Sr2Cu2SnGe3 [Amm2] was studied in optB88-vdW, where its volume equals 23.3 Å³ per atom.